DFT results

- RbU<sub>2</sub>O<sub>6</sub> in Imma: r2SCAN+U electron occupation of the 2p subshell per oxygen atom 4.6, oxygen 2p band centre (filled states only, valence band top at zero) -2.92 eV
- C<sub>13</sub>H<sub>12</sub>N<sub>2</sub>O<sub>4</sub>S<sub>2</sub> in P-1: r2SCAN+rVV10 minimum C–H interatomic distance 1.08 Å, minimum C–O interatomic distance 1.21 Å, minimum C–N interatomic distance 1.28 Å, minimum O–N interatomic distance 1.36 Å, shortest C–C bond length 1.39 Å, minimum C–S interatomic distance 1.73 Å